Simulation summary

Task: estimate the r²SCAN result for Bi1 O6 Sb1 Sr2 in C2/m, monoclinic.
Answer: shortest Sb–O bond length 1.99 Å, shortest Bi–O bond length 2.32 Å and shortest Sr–O bond length 2.50 Å